Calculations on H2 adsorbed on a full inhibitor layer of bis(dimethylamino)dimethylsilane (bound by SiMe2(NMe2)2 + H* → SiC4H12N* + C2H7N; 0.7 per nm²) on methylated amorphous SiO2 (a model of SiOCH), with 2.8 Si-CH3 and 1.4 OH per nm² (1.45 nm² cell) with HSE06-D3(BJ)//r²SCAN+rVV10 (remark: r2SCAN+rVV10 missed its lab check on layers' densities and losses; one patch of a glass that a learned potential made; the slab may have a lower form) yield a molecular adsorption energy (negative if bound) of -0.07 eV.
With rev-vdW-DF2//r²SCAN+rVV10, we obtain for HfCl4 adsorbed on a full inhibitor layer of (dimethylamino)dimethyl(octyl)silane (bound by SiMe2(nOct)(NMe2) → SiC11H26N* + CH3*; 1.3 per nm²), less one molecule per cell, on clean tungsten (110) surface (1.48 nm² supercell) (remark: not checked against measurements) a molecular adsorption energy (negative if bound) of -2.23 eV.
Calculations on RuO4 adsorbed on a full inhibitor layer of benzotriazole (bound by benzotriazole + NH2* → C6H4N3* + NH3; 3.4 per nm²), less one molecule per cell, on amorphous Si3N4 surface with 4.3 NH2 nm⁻² and 4.3 NH nm⁻² (1.16 nm² supercell) with r²SCAN+rVV10 (remark: not checked against measurements; one patch of a glass that a learned potential made; the slab has a lower form) yield a molecular adsorption energy (negative if bound) of -0.70 eV.
Calculations on Hf(NO3)4 adsorbed on a full inhibitor layer of aniline (bound by aniline → C6H6N* + ½ H2; 1.9 per nm²) on clean ruthenium (0001) surface (1.57 nm² supercell) with r²SCAN+rVV10 (remark: not checked against measurements) yield a molecular adsorption energy (negative if bound) of -3.63 eV.
Calculations on MoO2Cl2 adsorbed on a full inhibitor layer of benzotriazole (bound by benzotriazole + OH* → C6H4N3* + H2O; 3.6 per nm²) on OH-terminated amorphous Al2O3 (7.2 OH nm⁻²) (1.11 nm² supercell) with r²SCAN+rVV10 (remark: not checked against measurements; one patch of a glass that a learned potential made; the slab has a lower form) yield a molecular adsorption energy (negative if bound) of -0.50 eV.